Computed values

CoFeO2(OH)2 (Pm) by r2SCAN+U -> rigidity modulus 106 GPa, E-modulus 260 GPa
Rb2BaCdBi2 (Pmc21) by DFT-HSE06 -> computed E_g^dir 0.21 eV
Sr2CuAlO4 (P21/m) by DFT-HSE06 -> computed E_g^dir 2.83 eV
AgP2 (silver diphosphide) (P21/c) by DD-r2SCANH with spin-orbit coupling -> DD-r2SCANH minimum direct gap minus fundamental gap 0.08 eV